Within PBEsol, the band of the Ge-Cl stretch of Cl bonded to Ge (one mode per cell) at the reacting site after the step SiH2Cl2(g) → SiH2Cl* + Cl* (at neighbouring atoms of two dimers in one row (bare Ge and bare Ge)) on otherwise H-covered Si(001)-2×1 (2.4 nm² cell) (remark: not checked against measurements; the product may have lower forms; rough, from few k-points) is found to have an infrared band strength per cell, summed over the two in-plane axes of 9.2 km/mol.
The band of the in-plane vibration of H bonded to three Ru (the higher in wavenumber of 2 such; 6 modes per cell) on Ru(0001), with a full layer of H in fcc hollows (1.0 nm² cell) was studied in r²SCAN+rVV10 (remark: not checked against measurements), where its out-of-plane IR intensity per cell equals 0.0 km/mol.
Within PBEsol, the band of the O-H stretch of OH bonded to three Mg (6 modes per cell) at the reacting site before the step O-H* + HfCl4 → O-HfCl3* + HCl on hydroxylated MgO(111), with 13.1 bridging OH per nm² (0.9 nm² cell) (remark: not checked against measurements) is found to have an out-of-plane IR intensity per cell of 14 km/mol.
The band of the rock of CH3 bonded to Al and Si (mixed with the rock of CH3 bonded to Si; skeletal bend at Al bonded to four N; one mode per cell) at the reacting site after the step SiMe3(NMe2) → SiMe3* + NMe2* on bare AlN(10-10) (0.9 nm² cell) was studied in r²SCAN+rVV10 (remark: not checked against measurements; the product may have lower forms), where its out-of-plane IR intensity per cell equals 0.0 km/mol.
Within rev-vdW-DF2, the band of the in-plane vibration of H bonded to three Co (the higher in wavenumber of 2 such; one mode per cell) at the reacting site after the step EtSH → SEt* + H* (EtSH dissociates at a bond to H) on bare (0001)-oriented Co (0.8 nm² cell) (remark: not checked against measurements; the product may have lower forms) is found to have an out-of-plane IR intensity per cell of 0.1 km/mol.
The band of the bend of OH bonded to Si (mixed with the Si-O stretch of OH bonded to Si; the 2nd highest in wavenumber of 3 such; 4 modes per cell) at the reacting site after the step Hf-O-H* + ZrCl4 → Hf-O-ZrCl3* + HCl (earlier: HfCl4 binds at O-H and loses Cl as HCl, then H2O replaces the grafted group's Cl with OH, releasing HCl (three times)) on α-cristobalite SiO2(101) with 4.9 single silanols per nm² (1.6 nm² cell) was studied in r²SCAN+rVV10 (remark: not checked against measurements; the product may have lower forms), where its out-of-plane IR intensity per cell equals 190 km/mol.
The band of the antisymmetric deformation of CH3 bonded to N (12 modes per cell) at the reacting site after the step Ge-H* + Hf(NMe2)4 → Ge-Hf(NMe2)3* + HNMe2 on Ge(100)-(2×1), with one H on each dimer atom (1.3 nm² cell) was studied in PBEsol (remark: not checked against measurements; the product may have lower forms), where its out-of-plane IR intensity per cell equals 24 km/mol.
The band of the bend of SiH bonded to three Ge (one mode per cell) on Si0.5Ge0.5(100)-(2×1):H (one H bonded to each dimer atom) (1.2 nm² cell) was studied in PBEsol (remark: not checked against measurements; one random arrangement of the alloy), where its out-of-plane IR intensity per cell equals 0.0 km/mol.
The band of the bend of OH bonded to Mo (mixed with the Mo-O stretch of O bonded to Al and Mo; one mode per cell) at the reacting site after the step O-MoF5* + H2O → O-MoF4(OH)* + HF (earlier: MoF6 binds at O-H and loses F as HF) on hydroxylated α-Al2O3(0001), with 15.3 bridging OH per nm² (1.4 nm² cell) was studied in PBEsol (remark: not checked against measurements; the product may have lower forms; rough, from few k-points), where its infrared band strength per cell, summed over the two in-plane axes equals 170 km/mol.
Within PBEsol, the band of the bend of CH bonded to two C and Hf (the 2nd highest in wavenumber of 5 such; 3 modes per cell) at the reacting site after the step N-H* + Hf(MeCp)2Me(OMe) → N-Hf(MeCp)2(OMe)* + CH4 on β-Si3N4(0001) covered with NH2 (6.0 nm⁻²) and NH (6.0 nm⁻²) (1.5 nm² cell) (remark: not checked against measurements; the product may have lower forms) is found to have an out-of-plane IR intensity per cell of 1.2 km/mol.
The band of the Ga-H stretch of GaH bonded to three N (9 modes per cell) on GaN(0001), with H on three in four of the top Ga atoms (1.0 nm² cell) was studied in rev-vdW-DF2 (remark: not checked against measurements; the slab has an unscreened polarization field), where its out-of-plane IR intensity per cell equals 230 km/mol.
Within PBEsol, the band of the O-H stretch of OH bonded to two Ta (the higher in wavenumber of 2 such; one mode per cell) on amorphous Ta2O5 slab bearing 4.7 OH per square nanometer of surface (1.3 nm² cell) (remark: not checked against measurements; one small patch, and a learned potential made the glass) is found to have an out-of-plane IR intensity per cell of 15 km/mol.
The band of the bend of OH bonded to two Hf (the 3rd highest in wavenumber of 5 such; 4 modes per cell) at the reacting site after the step O-H* + HfCl4 → O-HfCl3* + HCl on hydroxyl-covered monoclinic HfO2(001) with 7.6 bridged OH groups per nm² (1.1 nm² cell) was studied in PBEsol (remark: not checked against measurements; the product may have lower forms), where its out-of-plane IR intensity per cell equals 20 km/mol.
Within PBEsol, the band of the Hf-Cl stretch of Cl bonded to Hf (the higher in wavenumber of 2 such; one mode per cell) at the reacting site after the step HfCl4 → HfCl3* + Cl* on bare GaAs(110) (1.4 nm² cell) (remark: not checked against measurements; the product may have lower forms) is found to have an out-of-plane IR intensity per cell of 26 km/mol.
Within PBEsol, the band of the Si-Ge stretch of GeH3 bonded to Si (mixed with the motion of the slab's own bonds; one mode per cell) at the reacting site after the step GeH4(g) → GeH3* + H* (at the two atoms of one dimer (bare Si and bare Si)) on clean Si0.25Ge0.75(001)-2×1 (2.5 nm² cell) (remark: not checked against measurements; the product may have lower forms) is found to have an out-of-plane IR intensity per cell of 0.1 km/mol.
The band of the bend of OH bonded to two Sn (the lower in wavenumber of 2 such; 6 modes per cell) on hydroxylated rutile SnO2(110), with 4.7 terminal OH and 4.7 bridging OH per nm² (1.3 nm² cell) was studied in r²SCAN+rVV10 (remark: not checked against measurements), where its out-of-plane IR intensity per cell equals 170 km/mol.